Calculated properties

amorphous In-Zn-O with In:Zn = 1:2, In atom (neighbours O at 2.07, 2.08, 2.13 and 2.23 Å; nearest metal In at 2.86 Å; 4.76 Å from the defect) at an O vacancy (charge +1; the missing O was bonded to 2 In and 2 Zn; nearest metals Zn at 2.1 Å, Zn at 2.2 Å, In at 2.3 Å, In at 2.6 Å and Zn at 3.3 Å)
functional: r2SCAN
remark: a learned potential made the glass; it may ionize in a larger cell; this form is never the stable one in HSE06
local s spin magnetization inside the PAW sphere: 0.053 electrons
p-orbital spin population in the atom's PAW sphere: 0.044 electrons
d-orbital spin population in the atom's PAW sphere: 0.012 electrons

a-InGaZnO$_{4}$ model prepared by cooling at 270 K/ps, O atom (neighbours Zn at 1.95 Å (which has 4 O), In at 2.10 Å (5 O), In at 2.20 Å (6 O); H at 2.30 Å; 2.3 Å from the defect) at interstitial H (charge 0; as H on metal; nearest metals Zn at 1.8 Å, Zn at 2.0 Å, In at 2.3 Å, Ga at 2.7 Å and Ga at 3.1 Å)
functional: r2SCAN
remark: a learned potential made the glass; this form is never the stable one in HSE06
local s spin magnetization inside the PAW sphere: 0.005 electrons
p-orbital spin population in the atom's PAW sphere: 0.183 electrons

amorphous Ga-Zn-O with Ga:Zn = 1:1, Ga atom (neighbours O at 1.83, 1.88, 1.94 and 2.08 Å; nearest metal Ga at 2.72 Å; 1.84 Å from the defect) at an O vacancy (charge +1; the missing O was bonded to 2 Ga and 1 Zn; nearest metals Ga at 1.6 Å, Ga at 1.8 Å, Zn at 2.5 Å, Ga at 3.0 Å and Zn at 3.3 Å)
functional: LAK on r2SCAN geometries
remark: a learned potential made the glass; this form is never the stable one in HSE06
local s spin magnetization inside the PAW sphere: 0.020 electrons
p-orbital spin population in the atom's PAW sphere: 0.042 electrons
d-orbital spin population in the atom's PAW sphere: 0.017 electrons

amorphous In-Zn-O with In:Zn = 1:3, In atom (neighbours O at 2.10, 2.16, 2.20, 2.21, 2.35 and 2.52 Å; nearest metal Zn at 3.12 Å; 4.36 Å from the defect) at an O vacancy (charge +1; the missing O was bonded to 1 In and 3 Zn; nearest metals Zn at 1.9 Å, Zn at 2.0 Å, Zn at 2.4 Å, In at 2.6 Å and Zn at 3.1 Å)
functional: r2SCAN
remark: a learned potential made the glass; it may ionize in a larger cell; this form is never the stable one in HSE06
local s spin magnetization inside the PAW sphere: 0.003 electrons
p-orbital spin population in the atom's PAW sphere: 0.000 electrons
d-orbital spin population in the atom's PAW sphere: 0.000 electrons

amorphous In-Ga-Zn oxide (In:Ga:Zn = 1:3:2), Ga atom (neighbours O at 1.87, 1.88 and 1.89 Å; H at 1.56 Å; nearest metal Ga at 2.97 Å; 1.56 Å from the defect) at an O vacancy holding two H (charge +1; as two H on metals; the missing O was bonded to 1 In, 1 Ga and 2 Zn; nearest metals Ga at 1.7 Å, Zn at 1.9 Å, Zn at 2.3 Å, In at 2.8 Å and Zn at 3.5 Å)
functional: LAK on r2SCAN geometries
remark: a learned potential made the glass; this form is never the stable one in HSE06
local s spin magnetization inside the PAW sphere: 0.004 electrons
p-orbital spin population in the atom's PAW sphere: 0.006 electrons
d-orbital spin population in the atom's PAW sphere: 0.002 electrons

a-In–Ga–Zn–O with cation ratio In:Ga:Zn = 3:1:2, O atom (neighbours Zn at 2.02 Å (which has 5 O), Zn at 2.06 Å (5 O), In at 2.11 Å (4 O), In at 2.16 Å (6 O); 2.62 Å from the defect) at interstitial H (charge 0; as H on metal; nearest metals Zn at 1.9 Å, In at 2.0 Å, Ga at 2.6 Å, In at 2.9 Å and Zn at 3.0 Å)
functional: HSE06 on r2SCAN geometries
remark: a learned potential made the glass; the structure isn't a minimum in HSE06; this form is never the stable one in HSE06
local s spin magnetization inside the PAW sphere: 0.003 electrons
p-orbital spin population in the atom's PAW sphere: 0.123 electrons

a-In–Ga–Zn–O with cation ratio In:Ga:Zn = 1:3:6, In atom (neighbours O at 2.09, 2.11, 2.13, 2.16 and 2.27 Å; nearest metal Ga at 2.94 Å; 3.9 Å from the defect) at an O vacancy (charge +1; the missing O was bonded to 2 Ga and 1 Zn; nearest metals Ga at 1.5 Å, Ga at 1.6 Å, Zn at 3.0 Å, Zn at 3.1 Å and Zn at 3.5 Å)
functional: LAK on r2SCAN geometries
remark: a learned potential made the glass; this form is never the stable one in HSE06
local s spin magnetization inside the PAW sphere: 0.004 electrons
p-orbital spin population in the atom's PAW sphere: 0.001 electrons
d-orbital spin population in the atom's PAW sphere: 0.001 electrons

a-In–Ga–Zn–O with cation ratio In:Ga:Zn = 2:3:1, In atom (neighbours O at 2.04, 2.11, 2.14, 2.20 and 2.25 Å; nearest metal Zn at 3.06 Å; 4.73 Å from the defect) at an O vacancy (charge +1; the missing O was bonded to 1 In, 1 Ga and 2 Zn; nearest metals Zn at 1.9 Å, Zn at 1.9 Å, Ga at 2.0 Å, In at 2.4 Å and In at 3.3 Å)
functional: LAK on r2SCAN geometries
remark: a learned potential made the glass; the structure isn't a minimum in HSE06; this form is never the stable one in HSE06
local s spin magnetization inside the PAW sphere: 0.002 electrons
p-orbital spin population in the atom's PAW sphere: 0.000 electrons
d-orbital spin population in the atom's PAW sphere: 0.000 electrons

amorphous Ga-Zn oxide (Ga:Zn = 1:2), Zn atom (neighbours O at 1.93, 1.95 and 1.96 Å; H at 1.68 Å; nearest metal Zn at 2.89 Å; 1.68 Å from the defect) at interstitial H (charge 0; as H on metal; nearest metals Zn at 1.7 Å, Zn at 1.9 Å, Ga at 2.9 Å, Zn at 3.6 Å and Ga at 3.7 Å)
functional: HSE06 on r2SCAN geometries
remark: a learned potential made the glass; the structure isn't a minimum in HSE06; this form is never the stable one in HSE06
local s spin magnetization inside the PAW sphere: -0.013 electrons
p-orbital spin population in the atom's PAW sphere: 0.020 electrons
d-orbital spin population in the atom's PAW sphere: 0.080 electrons

amorphous Ga-Zn oxide (Ga:Zn = 2:1), Ga atom (neighbours O at 1.80, 1.82, 1.88 and 2.00 Å; nearest metal Ga at 2.68 Å; 2.4 Å from the defect) at an O vacancy (charge +1; the missing O was bonded to 3 Ga; nearest metals Ga at 1.7 Å, Ga at 2.4 Å, Zn at 3.3 Å, Zn at 3.4 Å and Ga at 3.5 Å)
functional: r2SCAN
remark: a learned potential made the glass; this form is never the stable one in HSE06
local s spin magnetization inside the PAW sphere: 0.003 electrons
p-orbital spin population in the atom's PAW sphere: 0.010 electrons
d-orbital spin population in the atom's PAW sphere: 0.009 electrons

a-In–Ga–Zn–O with cation ratio In:Ga:Zn = 2:1:1, O atom (neighbours Ga at 1.84 Å (which has 4 O), In at 2.11 Å (4 O), In at 2.18 Å (5 O); 3.23 Å from the defect) at an O vacancy (charge +1; the missing O was bonded to 4 In; nearest metals In at 1.9 Å, In at 2.3 Å, In at 2.5 Å, In at 2.7 Å and In at 3.6 Å)
functional: HSE06 on r2SCAN geometries
remark: a learned potential made the glass; this form is never the stable one in HSE06
local s spin magnetization inside the PAW sphere: 0.006 electrons
p-orbital spin population in the atom's PAW sphere: 0.044 electrons

a-In–Ga–Zn–O with cation ratio In:Ga:Zn = 1:1:4, In atom (neighbours O at 2.08, 2.14, 2.14, 2.15 and 2.21 Å; nearest metal Zn at 3.12 Å; 4.02 Å from the defect) at an O vacancy (charge +1; the missing O was bonded to 1 Ga and 3 Zn; nearest metals Ga at 1.7 Å, Zn at 1.7 Å, Zn at 2.2 Å, Zn at 2.6 Å and Zn at 2.9 Å)
functional: LAK on r2SCAN geometries
remark: a learned potential made the glass; this form is never the stable one in HSE06
local s spin magnetization inside the PAW sphere: -0.001 electrons
p-orbital spin population in the atom's PAW sphere: -0.001 electrons
d-orbital spin population in the atom's PAW sphere: 0.001 electrons

a-In–Ga–Zn–O with cation ratio In:Ga:Zn = 1:2:1, In atom (neighbours O at 2.09, 2.13, 2.15, 2.21, 2.28 and 2.41 Å; nearest metal Ga at 3.15 Å; 5.06 Å from the defect) at an O vacancy (charge +1; the missing O was bonded to 2 Ga and 1 Zn; nearest metals Ga at 1.7 Å, Zn at 2.0 Å, Ga at 2.6 Å, Zn at 3.4 Å and Ga at 3.5 Å)
functional: HSE06 on r2SCAN geometries
remark: a learned potential made the glass; this form is never the stable one in HSE06
local s spin magnetization inside the PAW sphere: 0.001 electrons
p-orbital spin population in the atom's PAW sphere: 0.001 electrons
d-orbital spin population in the atom's PAW sphere: 0.001 electrons

a-In–Ga–Zn–O with cation ratio In:Ga:Zn = 2:1:2, Ga atom (neighbours O at 1.83, 1.84 and 1.86 Å; nearest metal In at 3.04 Å; 1.63 Å from the defect) with the most spin in its sphere at an O vacancy (charge +1; the missing O was bonded to 2 Ga and 1 Zn; nearest metals Ga at 1.6 Å, Ga at 1.9 Å, Zn at 2.1 Å, Zn at 3.0 Å and In at 3.2 Å)
functional: HSE06 on r2SCAN geometries
remark: a learned potential made the glass; this form is never the stable one in HSE06
local s spin magnetization inside the PAW sphere: 0.052 electrons
p-orbital spin population in the atom's PAW sphere: 0.078 electrons
d-orbital spin population in the atom's PAW sphere: 0.014 electrons

amorphous In-Ga-O with In:Ga = 1:5, O atom (neighbours Ga at 1.91 Å (which has 4 O), Ga at 1.97 Å (4 O), Ga at 2.10 Å (4 O); 1.66 Å from the defect) at an O vacancy (charge +1; the missing O was bonded to 3 Ga; nearest metals Ga at 1.8 Å, Ga at 1.8 Å, Ga at 2.0 Å, Ga at 3.3 Å and Ga at 3.5 Å)
functional: HSE06 on r2SCAN geometries
remark: a learned potential made the glass; this form is never the stable one in HSE06
local s spin magnetization inside the PAW sphere: 0.011 electrons
p-orbital spin population in the atom's PAW sphere: 0.044 electrons

a-In–Ga–Zn–O with cation ratio In:Ga:Zn = 5:1:6, Zn atom (neighbours O at 1.95, 1.96 and 1.97 Å; H at 1.75 and 1.85 Å; nearest metal Zn at 3.01 Å; 1.75 Å from the defect) at an O vacancy holding two H (charge +1; as two H on metals; the missing O was bonded to 4 Zn; nearest metals Zn at 1.8 Å, Zn at 1.9 Å, Zn at 1.9 Å, Zn at 2.1 Å and Ga at 3.5 Å)
functional: r2SCAN
remark: a learned potential made the glass; the structure isn't a minimum in HSE06; this form is never the stable one in HSE06
local s spin magnetization inside the PAW sphere: -0.011 electrons
p-orbital spin population in the atom's PAW sphere: -0.005 electrons
d-orbital spin population in the atom's PAW sphere: 0.067 electrons

amorphous-phase Ga$_{2}$O$_{3}$, Ga atom (neighbours O at 1.84, 1.85, 1.86 and 1.95 Å; nearest metal Ga at 2.95 Å; 2.09 Å from the defect) at an O vacancy (charge +1; the missing O was bonded to 4 Ga; nearest metals Ga at 1.7 Å, Ga at 2.1 Å, Ga at 2.2 Å, Ga at 2.3 Å and Ga at 3.3 Å)
functional: LAK on r2SCAN geometries
remark: a learned potential made the glass; this form is never the stable one in HSE06
local s spin magnetization inside the PAW sphere: 0.004 electrons
p-orbital spin population in the atom's PAW sphere: 0.007 electrons
d-orbital spin population in the atom's PAW sphere: 0.008 electrons

amorphous In-Zn-O with In:Zn = 2:1, In atom (neighbours O at 2.12, 2.15, 2.19, 2.21, 2.26 and 2.43 Å; nearest metal Zn at 3.11 Å; 5.46 Å from the defect) at an O vacancy holding one H (charge 0; as H on metal; the missing O was bonded to 4 In; nearest metals In at 2.0 Å, In at 2.2 Å, In at 2.2 Å, In at 2.7 Å and Zn at 3.6 Å)
functional: r2SCAN
remark: a learned potential made the glass; it may ionize in a larger cell; this form is never the stable one in HSE06
local s spin magnetization inside the PAW sphere: 0.003 electrons
p-orbital spin population in the atom's PAW sphere: 0.002 electrons
d-orbital spin population in the atom's PAW sphere: 0.001 electrons

a-In–Ga–Zn–O with cation ratio In:Ga:Zn = 2:1:3, In atom (neighbours O at 2.07, 2.18, 2.19, 2.19, 2.32 and 2.52 Å; nearest metal Zn at 2.98 Å; 4.1 Å from the defect) at an O vacancy (charge +1; the missing O was bonded to 1 Ga and 2 Zn; nearest metals Ga at 1.7 Å, Zn at 2.0 Å, Zn at 2.1 Å, Zn at 3.0 Å and Ga at 3.5 Å)
functional: LAK on r2SCAN geometries
remark: a learned potential made the glass; this form is never the stable one in HSE06
local s spin magnetization inside the PAW sphere: 0.002 electrons
p-orbital spin population in the atom's PAW sphere: 0.001 electrons
d-orbital spin population in the atom's PAW sphere: 0.000 electrons

amorphous Ga-Zn-O with Ga:Zn = 5:1, O atom (neighbours Ga at 1.84 Å (which has 5 O), Ga at 1.85 Å (3 O), Zn at 2.04 Å (5 O); 3.39 Å from the defect) at an O vacancy holding two H (charge +1; as H2; the missing O was bonded to 3 Ga; nearest metals Ga at 1.7 Å, Ga at 2.6 Å, Ga at 2.8 Å, Ga at 2.9 Å and Ga at 3.4 Å)
functional: r2SCAN
remark: a learned potential made the glass; this form is never the stable one in HSE06
local s spin magnetization inside the PAW sphere: 0.007 electrons
p-orbital spin population in the atom's PAW sphere: 0.064 electrons

a-In–Ga–Zn–O with cation ratio In:Ga:Zn = 1:4:1, In atom (neighbours O at 2.03, 2.09, 2.10, 2.19 and 2.29 Å; nearest metal Zn at 3.12 Å; 4.39 Å from the defect) at an O vacancy (charge +1; the missing O was bonded to 3 Ga; nearest metals Ga at 1.8 Å, Ga at 2.4 Å, Ga at 2.8 Å, Ga at 2.9 Å and Ga at 3.1 Å)
functional: HSE06 on r2SCAN geometries
remark: a learned potential made the glass; this form is never the stable one in HSE06
local s spin magnetization inside the PAW sphere: 0.002 electrons
p-orbital spin population in the atom's PAW sphere: 0.002 electrons
d-orbital spin population in the atom's PAW sphere: 0.001 electrons

amorphous In-Ga oxide (In:Ga = 1:2), In atom (neighbours O at 2.07, 2.09, 2.13, 2.13, 2.21 and 2.53 Å; nearest metal Ga at 3.01 Å; 3.4 Å from the defect) at an O vacancy (charge +1; the missing O was bonded to 3 Ga; nearest metals Ga at 1.9 Å, Ga at 2.0 Å, Ga at 2.5 Å, In at 3.2 Å and Ga at 3.3 Å)
functional: LAK on r2SCAN geometries
remark: a learned potential made the glass; it may ionize in a larger cell; this form is never the stable one in HSE06
local s spin magnetization inside the PAW sphere: 0.003 electrons
p-orbital spin population in the atom's PAW sphere: 0.001 electrons
d-orbital spin population in the atom's PAW sphere: 0.000 electrons

amorphous Ga-Zn-O with Ga:Zn = 1:5, O atom (neighbours Zn at 1.96 Å (which has 3 O), Zn at 2.01 Å (3 O), Zn at 2.03 Å (4 O), Zn at 2.20 Å (4 O); 2.89 Å from the defect) at an O vacancy (charge +1; the missing O was bonded to 4 Zn; nearest metals Zn at 1.6 Å, Zn at 2.1 Å, Zn at 2.7 Å, Zn at 2.7 Å and Ga at 3.2 Å)
functional: LAK on r2SCAN geometries
remark: a learned potential made the glass; this form is never the stable one in HSE06
local s spin magnetization inside the PAW sphere: 0.007 electrons
p-orbital spin population in the atom's PAW sphere: 0.053 electrons

a-In–Ga–Zn–O with cation ratio In:Ga:Zn = 4:1:1, O atom (neighbours Ga at 1.86 Å (which has 4 O), Zn at 2.14 Å (5 O), In at 2.24 Å (5 O), In at 2.27 Å (5 O); 3.03 Å from the defect) at an O vacancy (charge +1; the missing O was bonded to 3 In; nearest metals In at 1.8 Å, In at 2.3 Å, In at 2.7 Å, In at 3.8 Å and In at 3.9 Å)
functional: LAK on r2SCAN geometries
remark: a learned potential made the glass; it may ionize in a larger cell; this form is never the stable one in HSE06
local s spin magnetization inside the PAW sphere: 0.009 electrons
p-orbital spin population in the atom's PAW sphere: 0.056 electrons

amorphous In-Ga-Zn oxide (In:Ga:Zn = 5:1:3), In atom (neighbours O at 2.07, 2.10, 2.12, 2.15 and 2.29 Å; nearest metal In at 3.21 Å; 3.31 Å from the defect) at an O vacancy holding one H (charge 0; as H on metal; the missing O was bonded to 2 In, 1 Ga and 1 Zn; nearest metals In at 2.0 Å, In at 2.0 Å, In at 2.6 Å, In at 3.3 Å and Ga at 3.5 Å)
functional: LAK on r2SCAN geometries
remark: a learned potential made the glass; the structure isn't a minimum in HSE06; it may ionize in a larger cell; this form is never the stable one in HSE06
local s spin magnetization inside the PAW sphere: 0.005 electrons
p-orbital spin population in the atom's PAW sphere: 0.000 electrons
d-orbital spin population in the atom's PAW sphere: 0.000 electrons

amorphous In-Zn oxide (In:Zn = 1:1), In atom (neighbours O at 2.07, 2.11, 2.13, 2.16 and 2.39 Å; H at 2.43 Å; nearest metal Zn at 2.99 Å; 2.43 Å from the defect) at interstitial H (charge 0; as H on metal; nearest metals Zn at 1.7 Å, In at 2.1 Å, In at 2.4 Å, In at 3.0 Å and In at 3.3 Å)
functional: LAK on r2SCAN geometries
remark: a learned potential made the glass; the structure isn't a minimum in HSE06; this form is never the stable one in HSE06
local s spin magnetization inside the PAW sphere: -0.003 electrons
p-orbital spin population in the atom's PAW sphere: -0.003 electrons
d-orbital spin population in the atom's PAW sphere: 0.001 electrons

a-In–Ga–Zn–O with cation ratio In:Ga:Zn = 1:1:2, Zn atom (neighbours O at 1.90, 1.92, 2.00 and 2.06 Å; nearest metal Zn at 2.76 Å; 4.83 Å from the defect) at an O vacancy (charge +1; the missing O was bonded to 1 In, 1 Ga and 2 Zn; nearest metals In at 1.8 Å, Zn at 2.4 Å, Zn at 2.4 Å, Ga at 2.7 Å and Zn at 3.4 Å)
functional: LAK on r2SCAN geometries
remark: a learned potential made the glass; this form is never the stable one in HSE06
local s spin magnetization inside the PAW sphere: 0.002 electrons
p-orbital spin population in the atom's PAW sphere: 0.002 electrons
d-orbital spin population in the atom's PAW sphere: 0.002 electrons

amorphous In-Ga-O with In:Ga = 3:1, O atom (neighbours Ga at 1.84 Å (which has 3 O), Ga at 1.91 Å (4 O), In at 2.27 Å (6 O); 2.16 Å from the defect) at an O vacancy (charge +1; the missing O was bonded to 1 In and 2 Ga; nearest metals Ga at 1.7 Å, Ga at 2.2 Å, In at 2.2 Å, In at 3.2 Å and Ga at 3.2 Å)
functional: r2SCAN
remark: a learned potential made the glass; this form is never the stable one in HSE06
local s spin magnetization inside the PAW sphere: 0.006 electrons
p-orbital spin population in the atom's PAW sphere: 0.062 electrons